Computed values

With HSE06 on r2SCAN geometries, we obtain for an O atom (bonded to 1 In, 1 Ga and 1 Zn; 2.93 Å from the defect) at interstitial H (charge -1; as H on metal; nearest metals In at 1.8 Å, Zn at 2.0 Å, Ga at 2.9 Å, Ga at 3.0 Å and Ga at 3.2 Å) in amorphous InGaZnO4 (remark: such values missed their lab check; a learned potential made the glass; usually not the lowest form at this charge; includes a lasting rearrangement of the glass) a ¹⁷O C_Q of 5.41 MHz.